Computed values

When BaCdPF (P4/nmm) ((001) in-plane biaxial strain of +3%) is calculated with MACE-MPA-0 (machine-learned potential), the volume per atom is 24.1 Å³ per atom.